sodium aluminum niobium oxide Na2AlNbO5 in Cc | r2SCAN | net magnetization 0.00 Bohr magnetons per atom